Computed values

| Formula | Method | Remark | n-type SBH [eV] | p-type SBH [eV] |
|---|---|---|---|---|
| PtGe2(101) (Pnnm) on top of Ca4P2O(001) (I4/mmm) | r²SCAN+rVV10 with HSE06 band edges | this method failed a lab check: a barrier's change between two metals on one substrate | 0.87 | 1.16 |